Simulation summary

compound; space group; system; functional; remark; result
4H-SiC; P63mc; Zn on Si's site, 4H polytype, hexagonal (h) Si site, charge -2, no free-carrier scattering, 1e20 defects/cm³; PBEsol (partly with r²SCAN force constants) + T-matrix and Boltzmann transport; "the same calculation in r2SCAN missed its lab check on dopants that give free carriers; the defect's scattering is probably a little low; from a small supercell, whose images affect the defect strongly"; "mean phonon-defect scattering rate from the force-constant change alone (2 THz) 0.045 ns⁻¹; mean phonon-defect scattering rate from the force-constant change alone (3 THz) 0.24 ns⁻¹; mean phonon-defect scattering rate from the force-constant change alone (4 THz) 0.89 ns⁻¹; mean phonon-defect scattering rate from the force-constant change alone (6 THz) 14 ns⁻¹; mean phonon-defect scattering rate from the force-constant change alone (8 THz) 100 ns⁻¹; mean phonon-defect scattering rate from the force-constant change alone (12 THz) 73 ns⁻¹"
rearranged bare (0001) surface of β-Si3N4 after fluorine replaces 4.0 nitrogen atoms per square nanometer in a ratio of 3 F to one N; -; 1.50 nm² supercell; RPBE//r²SCAN+rVV10; a rebuilt layer, which a real surface needn't reach; shift of the vacuum level from the unmodified surface (against the potential deep in the slab) 1.07 eV
amorphous Ga-Zn oxide (Ga:Zn = 5:1); -; O atom (bonded to 3 Ga at 1.84 to 1.92 Å), defect-free, quenched sample 2; r2SCAN; "such values missed their lab check; a learned potential made the glass"; "quadrupole coupling C_Q of ¹⁷O 5.27 MHz; field-gradient asymmetry η 0.22"
bare Ru(0001); -; "reaction Ta(NMe2)5 → C10H29N5Ta* + H* (by C-H scission; Ta(NMe2)5 = pentakis(dimethylamido)tantalum) at a full inhibitor layer of acetylacetone (enol) (bound by Hacac → C5H7O2* + ½ H2; 2.5 per nm²), 1.57 nm² cell, gas at 10 Pa"; transition-state theory on rev-vdW-DF2//r²SCAN+rVV10; "not checked against measurements; with estimated vibrations"; log10 of the rate constant of the reaction from the adsorbed state in s⁻¹ (250 °C) -0.6
hydroxylated (0001) slab of hexagonal La2O3 (OH coverage: 10.0 nm⁻²); -; "C atom (in C9H17N2Zr; bonded to H, 2 C and Zr; one of 5 alike) of the adsorbed product of the step O-H* + ZrCp(NMe2)3 → O-Zr(C5H5)(NMe2)2* + HNMe2, adsorption density 0.83 nm⁻²"; r²SCAN+rVV10; "one of several forms of this termination; the surface is metastable, as it has a lower form; the product may have lower forms"; "bond length C-H 1.08 Å; bond length C-C 1.41 Å; bond length C-Zr 2.58 Å; height above the adsorbate-free surface's top heavy atom 3.5 Å"
Si; -; B–vacancy pair (v_Si–B_Si), charge -1, spin 1, about C3v symmetry, nucleus: Si with 3 Si at 2.36 to 2.37 Å, with the most spin, mean of 3 alike; DD-PBE0 on HSE06 geometries; -; net spin on the atom (in its Voronoi cell) 0.363 electrons
Cu(111) (clean surface); -; "surface Cu atom (bonded to 9 Cu, and to Si of the adsorbate; level with the adsorbate-free surface's top heavy atom; one of 3 alike) beside reacted SiCl2 (split into ClSi (on Cu) and Cl (on Cu)), adsorption density 1.14 nm⁻²"; r²SCAN on r²SCAN+rVV10 geometries; other products may be lower; "Bader charge of Cu (ground state) -0.14 e; Bader charge of Cu (with the core hole, counting its charge) 0.38 e"
aqueous cleavage of the Si-Si bond of SiH(NH2)2-SiH3 (a cluster model of silicon-rich nitride) by OH⁻; -; explicit solvation by 3 further H2O, 1 mol dm⁻³ etchant, by an associative mechanism; PBE0-D3(BJ)/SMD//B3LYP-D4; this method missed its lab check; "Gibbs energy barrier at 25 °C (largest rise from the reactants or any minimum reached first) 46.0 kJ/mol; log10 of the Eyring rate per bond in s⁻¹ (25 °C, 1 mol/L of etchant) 4.7"
Br(ads) on bare Mo(110), atomic adsorption; -; 0.89/nm² coverage; RPBE; the same calculation in r2SCAN+rVV10 missed its lab check; "adsorption energy (negative if bound) -3.49 eV; adsorption energy (against half a free Br2 molecule) -2.37 eV"
free pair of neutral iron and copper atoms; -; lowest-lying state found, central collision (b = 0), energy in the centre-of-mass frame; scalar-relativistic ωB97M-V; not checked against measurements; "distance of closest approach (at 1000 eV) 0.525 Å; distance of closest approach (at 3000 eV) 0.3737 Å"
Si at the coincidence interface of Ru(0001) with Al-terminated α-Al2O3(0001); -; substituting for Ru 1.0 Å from the interface plane, one solute atom per 0.76 nm², matched at 3:1 surface cells, rotated by 30°, Al2O3 strained by -1.6% and -1.6%; r2SCAN; "not checked against measurements; an idealized interface, with no sites tried inside the Al2O3; the cell's two interfaces act on each other across the thin layer"; segregation energy from a substitutional site in bulk Ru (negative if bound) -0.58 eV
amorphous SiO2 with 4.1 OH per nm²; -; "band of the symmetric Si-C stretch of CH3 bonded to Si (mixed with the motion of the slab's own bonds; one mode per cell) at the reacting site after the step O-H* + SiMe3(NMe2) → O-SiMe2(NMe2)* + CH4, 1.5 nm² cell"; PBEsol; "not checked against measurements; one small patch, and a learned potential made the glass; the product may have lower forms; less sure, as it couples to atoms that were held"; infrared intensity (per cell, field normal to the surface) 3.9 km/mol
gaseous dmp⁻; -; singlet, anion of: 3-dimethylaminopropyl radical; ωB97X-D3(BJ); -; "C-C bond length 1.532 Å; shortest C-H bond length 1.102 Å; longest C-H bond length 1.123 Å; shortest C-N bond length 1.446 Å; longest C-N bond length 1.477 Å"
GaN(10-10), with one NH2 on each top Ga and one H on each top N; -; etch step *NH + HCl(g) → Cl (on 1 Ga) + *NH-H (HCl splitting its H-Cl bond), 0.99 nm² cell; r²SCAN+rVV10; -; "theoretical gap of the thin slab with its surface states (before the step) 2.56 eV; theoretical gap of the thin slab with its surface states (with the products adsorbed) 2.57 eV"
reaction Mo(N(CH3)2)* + H* → Mo* + HN(CH3)2* on Si-terminated Mo3Si(110); -; -; optB88-vdW//rev-vdW-DF2; this method puts whole depositions too far uphill; reaction energy (each species adsorbed separately) 0.19 eV
gas-phase dissociative ionization e⁻ + GaCp → Ga + Cp⁺ + 2 e⁻; -; -; PBE0-D3(BJ)//ωB97X-D3(BJ); not checked against measurements; thermochemical threshold energy at 0 K 11.84 eV
gaseous InF3(NHMe2); -; -; PBE0-D3(BJ); -; "In-F distance (centre to ligand) 1.954 Å; In-N distance (centre to ligand) 2.251 Å; intrinsic atomic orbital charge on the central In 1.59 e; Bader charge on the central In 2.04 e"
interstitial H near SiO2 on Si-strained Si0.5Ge0.5(001); -; 0.4 Å from interface 1 in a-SiO2, bonded to 1 Si for q = +1 and to 1 Si for q = -1; r2SCAN; "one site in one model; includes a wider rearrangement of the stack; the same calculation in HSE06 missed its lab check"; transition level above valence band of Si0.5Ge0.5 (+1/-1) 0.34 eV
gaseous InMeBr; -; name: bromo(methyl)indium; ωB97M-V//ωB97X-D3(BJ); -; "In 5s share of the orbital emptied by vertical ionization 32 %; In 5p share of the orbital emptied by vertical ionization 25 %; C 2p share of the orbital emptied by vertical ionization 18 %; Br 4p share of the orbital emptied by vertical ionization 14 %; share of the orbital emptied by vertical ionization that lies outside the free atoms' occupied shells 7 %; root-mean-square radius of the orbital emptied by vertical ionization 2.1 Å"
C; #227; In_C at the (111) CTB, defect charge of -1; r2SCAN; -; "Bader charge of In (on the site nearest the fault plane) 1.29 e; distance from In to its nearest atom (on the site nearest the fault plane) 1.899 Å; Bader charge of In (far from the fault) 1.31 e; distance from In to its nearest atom (far from the fault) 1.897 Å"
amorphous InGaO_x (In/Ga = 1/1); -; O atom (neighbours Ga at 1.82 Å (which has 4 O), In at 2.03 Å (6 O), In at 2.16 Å (6 O)), sample 4, generated by quenching, no defect introduced, smeared by 1 eV, energy axis anchored to the peak position measured for ZnO; r²SCAN with a full core hole; "not checked against measurements; a learned potential made the glass"; "peak cross-section of the O K-edge absorption (1st of 4 peaks) 0.93 Mb; peak cross-section of the O K-edge absorption (2nd of 4 peaks) 0.82 Mb; peak cross-section of the O K-edge absorption (3rd of 4 peaks) 0.67 Mb; peak cross-section of the O K-edge absorption (4th of 4 peaks) 0.32 Mb"
gaseous GeClI; -; name: chloroiodogermylene; ωB97M-V//ωB97X-D3(BJ); -; ground-state spin multiplicity 1
rutile TiO2 with 2 La for Ti and 1 O vacancy in 8 formula units; -; lowest arrangement found, (110) film at +2% biaxial strain, space group P1, the ideal rutile cell's axes a ≤ b, single domain at 0 K and fixed strain; PBEsol; "the same calculation in r2SCAN+rVV10 missed its lab check; the rutile cell is partly reconstructed; for one orientation of the dopants; undoped rutile TiO2 comes out much too soft"; "lowest principal static permittivity 13.9; middle principal static permittivity 26.5; highest principal static permittivity 49.3"
gas-phase reaction Sc(OiPr)3 + H2O → Sc(OH)(OiPr)2 + iPrOH; -; -; transition-state theory on ωB97M(2)//PBE0-D3(BJ); "not checked against measurements; the saddle lies below the separated products; the reactants first form a complex; the barrier from the reactants' complex may be much higher"; log10 of the rate per molecule in s⁻¹ under 100 Pa of the co-reactant (400 °C) 6.1
amorphous In-Zn oxide (In:Zn = 1:1); -; In atom (bonded to 5 O at 2.08 to 2.22 Å), defect-free, quenched sample 4; r²SCAN with semicore states; "such values missed their lab check, which had only other elements; a learned potential made the glass"; quadrupole coupling C_Q of ¹¹⁵In 396 MHz
the gas-phase oxidative addition Ru(PhEt) + HCl → RuH(PhEt)Cl; -; PhEt: ethylbenzene; ωB97X-D3(BJ) (ωB97X-V for some structures); -; "reaction entropy at 298 K and 1 bar -156.4 J/(mol K); zero-point contribution to the reaction enthalpy 13.2 kJ/mol"
free-standing GaSe monolayer with C at the Se site; -; -; HSE06; such sites, shapes and spins missed their lab check; "net spin moment (charge 0) 0.0 μB; distance from the C atom to its nearest neighbour, Ga (charge 0) 1.91 Å; Bader charge of the C atom (charge 0) -1.50 e; net spin moment (charge -1) 1 μB; distance from the C atom to its nearest neighbour, Ga (charge -1) 1.96 Å; Bader charge of the C atom (charge -1) -1.25 e"
the gas-phase ion-pair formation e⁻ + BCl2(OH) → BCl2⁺ + OH⁻ + e⁻; -; -; r²SCAN-D4//ωB97X-D3(BJ); not checked against measurements; thermochemical threshold energy at 0 K 11.90 eV
ZrO2 (amorphous); -; reaction Zr-O + NH3 → Zr-NH2 + H-O of one molecule with one Zr-O bond, scission of a representative 2.05 Å bond, with 7 O around the attacked zirconium and 3 Zr around the leaving oxygen, whose other bonds lie 98° and 140° from it; PBE0-D3(BJ) on r²SCAN+rVV10 geometries; "not checked against measurements; a learned potential made the glass; other bonds change too; the search is unsure in glasses with a metal; includes a lasting rearrangement of the glass"; energy of the molecule beside the bond before it reacts (relative to the free gas and the empty glass) 0.91 eV
aqueous oxidation of the Si-Si bond of SiH2(OH)-SiH2BH3⁻ (a cluster model of boron-doped silicon) by HO2⁻; -; with 3 extra water molecules treated explicitly, 1 mol L⁻¹ etchant, oxidation via a multistep mechanism; DLPNO-CCSD(T)/CBS//B3LYP-D4 plus ωB97M-V/SMD solvation; "this method missed its lab check; continuum solvation is poor at so high a charge"; "Gibbs energy of the reactant complex relative to the separated reactants (25 °C) 4.8 kJ/mol; Gibbs energy of the first transition state relative to the separated reactants (Si-O forms, 25 °C) 35.5 kJ/mol; Gibbs energy of the intermediate relative to the separated reactants (adduct, 25 °C) 19.5 kJ/mol; Gibbs energy of the second transition state relative to the separated reactants (Si-O forms, Si-Si breaks, O-O breaks and H transfer, 25 °C) 41.4 kJ/mol; Gibbs energy of the product complex relative to the separated reactants (25 °C) -533.8 kJ/mol"
interstitial hydrogen in amorphous indium gallium oxide (In:Ga = 3:1); -; N = 180 atoms, sample 5, EF − E_CBM = 0, with respect to ½H2; DD-PBE0; "a learned potential made the glass; not checked against measurements"; "formation energy at the most stable site (charge +1) -1.13 eV; formation energy at the most stable site (charge -1, counting only the hydride at -1) 0.74 eV; formation energy at the most stable site (charge -1, as a hydroxyl beside two trapped electrons) -0.12 eV"
1T-HfS2; #164; O incorporated on the S sublattice (O_S); HSE06; -; "distance from the O atom to its nearest neighbour, Hf (charge 0) 2.10 Å; displacement of the O atom from the lattice site (charge 0) 0.74 Å"